- zinc-blende aluminum monophosphide, sheared by +4.5% between the [110] and [001] axes: TM energy relative to the unstrained structure 7.897 meV per atom, shear stress τ 2.780 GPa
- zinc-blende beryllium monosulfide, +2% (110) biaxial strain, out-of-plane dimension fixed: r2SCAN energy relative to the unstrained structure 8.542 meV per atom, average of the two in-plane principal stresses (tension taken as positive) 4.548 GPa
- Cu2Se4ZnZr in I-42m, sheared by +1.5% between the [001] and [100] axes: r2SCAN energy relative to the unstrained structure 0.281 meV per atom, shear stress τ 0.249 GPa
- ordered Ge0.5Si0.5C in R3m, sheared by +1.2% between the [1-100] and [0001] axes: WC energy relative to the unstrained structure 0.572 meV per atom, shear stress τ 1.295 GPa
- burnt lime in P6_3/mmc, biaxial ε_∥ = +0.75%, (0001) plane: PET-MAD-S 1.6 (machine-learned potential) energy relative to the unstrained structure 1.269 meV per atom, average of the two in-plane principal stresses (tension taken as positive) 1.948 GPa
- zinc-blende gallium(III) antimonide, biaxial ε_∥ = +2.4%, (111) plane: PET-MAD-S 1.6+D3(BJ) (machine-learned potential) energy relative to the unstrained structure 11.22 meV per atom, average of the two in-plane principal stresses (tension taken as positive) 2.545 GPa
- CaCuLaNi in Amm2, [001] axis strained uniaxially by -4.5%: PET-OMAD-S (machine-learned potential) (remark: doubtful: it relaxed to a cell whose proportions differ from the given one's by over 8%) energy relative to the unstrained structure 7.373 meV per atom, stress along the uniaxial loading direction (positive for tension) -2.482 GPa
- orthorhombic AgCNS in Pnnm, -3% (001) biaxial strain, out-of-plane dimension fixed: MACE-MPA-0+D3(BJ) (machine-learned potential) energy relative to the unstrained structure 8.377 meV per atom, average of the two in-plane principal stresses (tension taken as positive) -2.359 GPa